First-principles data

r²SCAN predicts that an In substitutional on Hf complexed with interstitial Cu in monoclinic HfO2 [P21/c] (charge 0, atom: O with 1 Cu at 2.05 Å, 3 Hf at 2.18 to 2.28 Å and 1 In at 2.31 Å, 2.1 Å from the defect) has an O Bader charge q (ground state) of -1.33 e and a defect-induced change in the Bader charge on oxygen of 0.03 e. r²SCAN gives an Al substitutional on Hf complexed with a La substitutional on Zr in HfZrO4 [Pc] (polar orthorhombic, layer-by-layer Hf/Zr ordering on (001), defect charge -2) a Bader charge of one O atom 1.1 Å from the defect center of -1.44 e, a Bader charge of one O atom 1.7 Å from the defect center of -1.44 e, a Bader charge of one O atom 2.6 Å from the defect center of -1.30 e, a Bader charge of one O atom 2.8 Å from the defect center of -1.33 e, a Bader charge of one O atom 3.0 Å from the defect center of -1.30 e and a partial charge q from Bader analysis of one O atom 3.1 Å away from the defect center, the lower in signed value of 2 types there of -1.43 e. r²SCAN gives the O vacancy complexed with interstitial H in zircon-type HfSiO4 (charge state -1) (remark: the vacancy's electrons may be shared out unevenly) a Bader charge of one O atom 3.9 Å from the defect center of -1.49 e and a Bader charge of one O atom 4.1 Å from the defect center of -1.49 e. r2SCAN on r2SCAN+rVV10 geometries predicts that an O atom (in C9H24N3O3Zr; bonded to 2 O) of the adsorbed product of the step O-Zr(NEtMe)3* + O3 → O-Zr(NEtMe)2(NMeCHMe-OOOH)* (earlier: Zr(NEtMe)4 binds at O-H and loses NEtMe as HNEtMe) on α-cristobalite SiO2 (101) with silanol number α_OH = 4.9 nm⁻² (single silanols) (0.61 nm⁻² coverage) (remark: the product may have lower forms) has a ground-state QTAIM charge of O of -0.06 e.